crystal	system	functional	remark	d(Si–Si) [angstrom]	shortest Si-Ge bond distance [angstrom]	longest Si-Ge bond distance [angstrom]	Si–O bond length to the adsorbate [angstrom]
Si₀.₅Ge₀.₅(100)-2×1 with 1 ML of Cl (one on every dimer atom)	surface Si atom (bonded to Si and 2 Ge, and to O of the adsorbate; 4.6 Å below the adsorbate-free surface's top heavy atom) beside reacted O3 (split into 2 × O (on Si) and O (on Ge and Si)), areal coverage of 0.82 per square nanometer	r²SCAN+rVV10	one random arrangement of the alloy; other products may be lower	2.32	2.39	2.41	1.64